Simulation summary

At the DFT-r2SCAN level, hexagonal LuAlSn (P-6m2) (remark: without LO-TO splitting) shows a highest-frequency Γ mode without LO–TO splitting of 246 cm⁻¹.
According to PET-OMAD-S (machine-learned potential), rhombohedral RbLi2YCl6 (R-3) (remark: without LO-TO splitting) has a highest-frequency Γ mode without LO–TO splitting of 316 cm⁻¹.
At the PET-OMAD-S (machine-learned potential) level, La2Pd2Si (Immm) (remark: without LO-TO splitting) shows a highest-frequency Γ mode without LO–TO splitting of 258 cm⁻¹.
According to DFT-r2SCAN, tetragonal TaNiIr2 (I-4m2) (remark: without LO-TO splitting) has a highest-frequency Γ mode without LO–TO splitting of 196 cm⁻¹.
At the DFT-r2SCAN level, MgCu (P4/mmm) (on the lattice of MgNi) (remark: without LO-TO splitting) shows a highest-frequency Γ mode without LO–TO splitting of 298 cm⁻¹.
At the DFT-HSE06 level, rhombohedral ordered Hg0.2Zn0.8Te (R3m) (at 1.5 gigapascals) (remark: without LO-TO splitting) shows a highest-frequency Γ mode without LO–TO splitting of 202 cm⁻¹.
At the DFT-PBEsol level, TiVSi2 (Pmn21) (remark: without LO-TO splitting) shows a highest-frequency Γ mode without LO–TO splitting of 480 cm⁻¹.
At the DFT-PBEsol level, hexagonal Hf4GeC2P (P-6m2) (remark: without LO-TO splitting) shows a highest-frequency Γ mode without LO–TO splitting of 566 cm⁻¹.